{"formula": "cubic Al1 Ir1", "sg": "Pm-3m", "xc": "RPBE on rescaled r²SCAN geometries", "remark": "not checked against measurements", "ballistic conductance per cross-sectional area of the bulk crystal for [010] transport at room temperature [×10¹⁵ S/m²]": 0.345}
{"formula": "cubic Al1 Pt1", "sg": "P2_13", "xc": "PBEsol + non-self-consistent spin-orbit coupling on rescaled r²SCAN geometries", "remark": "not checked against measurements", "ballistic conductance per cross-sectional area of the bulk crystal for [1-10] transport at room temperature [×10¹⁵ S/m²]": 0.199}
{"formula": "cubic copper", "sg": "Fm-3m", "xc": "r²SCAN", "remark": "not checked against measurements", "ballistic conductance per cross-sectional area of the bulk crystal for [110] transport at room temperature [×10¹⁵ S/m²]": 1.17}
{"formula": "tetragonal titanium trialuminide", "sg": "I4/mmm", "case": "D022 structure", "xc": "r²SCAN", "remark": "not checked against measurements", "ballistic conductance per cross-sectional area of the bulk crystal for [1-1-1] transport at room temperature [×10¹⁵ S/m²]": 0.516}
{"formula": "cubic cobalt aluminide", "sg": "Pm-3m", "xc": "GGA-PBEsol", "remark": "not checked against measurements", "ballistic conductance per cross-sectional area of the bulk crystal for [011] transport at room temperature [×10¹⁵ S/m²]": 0.436}
{"formula": "TaAs", "sg": "I41md", "xc": "RPBE on rescaled r²SCAN geometries", "remark": "not checked against measurements", "ballistic conductance per cross-sectional area of the bulk crystal for [001] transport at room temperature [×10¹⁵ S/m²]": 0.0191}
{"formula": "tetragonal tantalum phosphide", "sg": "I4_1md", "xc": "PBEsol on rescaled r²SCAN geometries", "remark": "not checked against measurements", "ballistic conductance per cross-sectional area of the bulk crystal for [1-10] transport at room temperature [×10¹⁵ S/m²]": 0.0543}
{"formula": "CuAl2", "sg": "I4/mcm", "xc": "r²SCAN", "remark": "not checked against measurements", "ballistic conductance per cross-sectional area of the bulk crystal for [1-1-1] transport at room temperature [×10¹⁵ S/m²]": 0.955}
{"formula": "cubic rhodium aluminide", "sg": "Pm-3m", "xc": "PBEsol + non-self-consistent spin-orbit coupling on rescaled r²SCAN geometries", "remark": "not checked against measurements", "ballistic conductance per cross-sectional area of the bulk crystal for [011] transport at room temperature [×10¹⁵ S/m²]": 0.422}
{"formula": "Mo2N", "sg": "I41/amd", "xc": "r²SCAN", "remark": "not checked against measurements", "ballistic conductance per cross-sectional area of the bulk crystal for [100] transport at room temperature [×10¹⁵ S/m²]": 0.922}
{"formula": "cubic rhodium silicide", "sg": "P2_13", "xc": "PBEsol on rescaled r²SCAN geometries", "remark": "not checked against measurements", "ballistic conductance per cross-sectional area of the bulk crystal for [111] transport at room temperature [×10¹⁵ S/m²]": 0.103}
{"formula": "cubic cobalt", "sg": "Fm-3m", "xc": "RPBE on rescaled PBEsol geometries", "remark": "not checked against measurements", "ballistic conductance per cross-sectional area of the bulk crystal for [100] transport at room temperature [×10¹⁵ S/m²]": 1.64}